| compound | symmetry | theory | remark | ratio of bulk modulus to shear modulus | longitudinal sound velocity vL [km s⁻¹] | transverse acoustic velocity [km s⁻¹] | average sound velocity [km s⁻¹] | ΘD [K] | amorphous limit of the lattice thermal conductivity [W m⁻¹ K⁻¹] | experiment |
|---|---|---|---|---|---|---|---|---|---|---|
| La5Ga2Si | I4/mcm, tetragonal | DFT (r2SCAN) | metallic, and in good metals electrons carry most of the heat | 2.33 | 3.50 | 1.83 | 2.05 | 198 | 0.42 | - |
| cesium hydroselenate (CsHSeO4) | P2_1/c, monoclinic | DFT (r2SCAN) | - | 2.06 | 2.69 | 1.46 | 1.63 | 187 | 0.46 | - |
| Suzuki-type Na6MgBr8 | - | r2SCAN+rVV10 | - | 1.62 | 3.41 | 1.99 | 2.21 | 219 | 0.46 | - |
| YAl3O6 | C2/c, monoclinic | DFT (r2SCAN) | - | 1.90 | 8.38 | 4.66 | 5.19 | 702 | 2.0 | - |
| G-phase Ta6Co16Si7 | - | DFT (r2SCAN) | metallic, and in good metals electrons carry most of the heat | 1.73 | 6.35 | 3.63 | 4.03 | 526 | 1.5 | - |
| Ta6NbW2 | C2/m, monoclinic | DFT (r2SCAN) | metallic, and in good metals electrons carry most of the heat | 3.08 | 4.38 | 2.08 | 2.34 | 269 | 0.70 | - |
| CaMn4P2 | Cmmm, orthorhombic | DFT (r2SCAN) | metallic, and in good metals electrons carry most of the heat | 2.24 | 4.83 | 2.56 | 2.86 | 336 | 0.86 | - |
| Ba2Au6Ge | P-3m1 | DFT (r2SCAN) | metallic, and in good metals electrons carry most of the heat | 4.05 | 2.76 | 1.19 | 1.35 | 140 | 0.35 | - |
| Al4B6O15 | R3, rhombohedral | DFT (r2SCAN) | - | 1.41 | 8.86 | 5.35 | 5.92 | 824 | 2.4 | - |
| C2H8AgN2O4Re | P-1 | r2SCAN+rVV10 | - | 2.61 | 3.03 | 1.53 | 1.71 | 236 | 0.73 | - |
| La5Zn4Ga | P4/mmm, tetragonal | DFT (r2SCAN) | metallic, and in good metals electrons carry most of the heat | 1.88 | 3.64 | 2.03 | 2.26 | 226 | 0.48 | - |
| K2In2B2P4O16(OH)2 | P-1, triclinic | DFT (r2SCAN) | - | 2.18 | 5.30 | 2.83 | 3.16 | 410 | 1.2 | - |
| CuInTeS | R3m, rhombohedral | r2SCAN+rVV10 | metallic, and in good metals electrons carry most of the heat | 3.56 | 3.90 | 1.76 | 1.99 | 201 | 0.48 | - |
| La3Co7B2 | C2/m | DFT (r2SCAN) | metallic, and in good metals electrons carry most of the heat | 2.44 | 4.42 | 2.27 | 2.55 | 313 | 0.85 | - |
| PtCu4Au5 | P4/mmm, tetragonal | DFT (r2SCAN) | metallic, and in good metals electrons carry most of the heat | 5.30 | 3.62 | 1.41 | 1.59 | 193 | 0.59 | - |
| MgCoGa2 | P2_1/c, monoclinic | DFT (r2SCAN) | metallic, and in good metals electrons carry most of the heat | 1.59 | 5.39 | 3.15 | 3.50 | 423 | 1.1 | - |
| Fe2Pd9Au | P4/mmm, tetragonal | DFT (r2SCAN) | metallic, and in good metals electrons carry most of the heat | 2.99 | 4.71 | 2.26 | 2.54 | 309 | 0.85 | - |
| Zr3SnN | Cmcm | DFT (r2SCAN) | metallic, and in good metals electrons carry most of the heat | 2.05 | 5.69 | 3.09 | 3.45 | 389 | 0.95 | - |
| BaSr2In6O12 | P-6, hexagonal | DFT (r2SCAN) | - | 2.21 | 5.75 | 3.06 | 3.41 | 425 | 1.2 | - |
| Zr3PdPt2Zn2In | Amm2 | DFT (r2SCAN) | metallic, and in good metals electrons carry most of the heat | 2.80 | 4.60 | 2.27 | 2.54 | 289 | 0.74 | - |
| SrRhGa5 | P4/mmm, tetragonal | DFT (r2SCAN) | metallic, and in good metals electrons carry most of the heat | 1.49 | 4.47 | 2.66 | 2.95 | 326 | 0.75 | - |
| BaSnTe2 | P21/c | r2SCAN+rVV10 | - | 1.74 | 2.42 | 1.38 | 1.53 | 137 | 0.26 | - |
| Sc3PdPt2 | P-3m1, trigonal | DFT (r2SCAN) | metallic, and in good metals electrons carry most of the heat | 3.27 | 4.48 | 2.09 | 2.35 | 268 | 0.71 | - |
| Ba3Bi2O | Pbam, orthorhombic | r2SCAN+rVV10 | - | 1.68 | 2.95 | 1.70 | 1.89 | 172 | 0.33 | - |
| Ca2MgPt3 | R-3m, rhombohedral | DFT (r2SCAN) | metallic, and in good metals electrons carry most of the heat | 2.38 | 4.10 | 2.13 | 2.38 | 265 | 0.65 | - |
| CrAu6In | P4/mmm, tetragonal | DFT (r2SCAN) | metallic, and in good metals electrons carry most of the heat | 5.83 | 3.19 | 1.19 | 1.35 | 155 | 0.46 | - |
| La2MgNi2Al3 | Cm | DFT (r2SCAN) | metallic, and in good metals electrons carry most of the heat | 2.14 | 4.60 | 2.47 | 2.76 | 301 | 0.71 | - |
| LaAuBi | P63/mmc | r2SCAN+rVV10 | metallic, and in good metals electrons carry most of the heat | 2.08 | 3.19 | 1.73 | 1.93 | 189 | 0.40 | - |
| calcium ruthenium trioxide (CaRuO3) | R-3, rhombohedral | DFT (r2SCAN) | - | 2.76 | 6.58 | 3.25 | 3.65 | 469 | 1.4 | CaRuO3 (orthorhombic distorted perovskite, Pnma): Debye temperature = 370 K (ceramic, calorimetric, from T^3 term, 3-10 K, thermal-relaxation calorimetry) |
| Co2P2O7·2H2O | P2_1/c, monoclinic | r2SCAN+U | - | 1.93 | 6.08 | 3.37 | 3.75 | 526 | 1.6 | - |
| CaAu2O4 | I41/a | DFT (r2SCAN) | - | 2.15 | 4.51 | 2.42 | 2.70 | 342 | 0.94 | - |
| TiRu3P2 | Pmc2_1, orthorhombic | DFT (r2SCAN) | metallic, and in good metals electrons carry most of the heat | 2.65 | 6.56 | 3.29 | 3.69 | 462 | 1.3 | - |